When Pb5Cu2Se6 (C2/m) (wavelength: 248) is calculated with HSE06 with independent particles, at long wavelengths, the long-wave refractive index by independent particles on HSE06's bands is 3.76 and the long-wave birefringence by independent particles on HSE06's bands is 0.063.
When VO2F (Cc) is calculated with r²SCAN, the shear modulus is 43 GPa and the Young's modulus is 87 GPa.
When a (0001)-oriented surface of K3La2O4 (P-3m1) is calculated with r²SCAN, the surface energy is 0.30 J/m².
When Li3GaH (Pm-3m) is calculated with r²SCAN, the bulk modulus is 32 GPa.
When the (20-3) surface of KVCl6 (C2/c) is calculated with r²SCAN (remark: perhaps lowered by a distortion), the surface energy is 0.10 J/m².
When Nb4MoGaAl2 (I4/mcm) (spin-orbit: if heavy) is calculated with isotropic Eliashberg theory in r²SCAN, the superconducting temperature by isotropic Eliashberg theory is 7.6 K.
When Mo2Tc5Ge2 (I4/mmm) is calculated with r²SCAN, the density is 10.59 g/cm³, the energy above competing phases is 45 meV/atom, the cohesive energy is 5.65 eV/atom and the states at Fermi level is 0.59 per eV per atom.
When TaNbC2 (R-3m) is calculated with r²SCAN, from the Fermi surface, the mean plasma frequency is 7.11 eV.